At the LDA level, a (001)-oriented Co2 Fe1 surface [I4/mmm, #139] (5.3 Å thick layer) (remark: doubtful: it includes the strain energy of another functional's geometry) shows a surface energy γ of 3.28 J/m^2.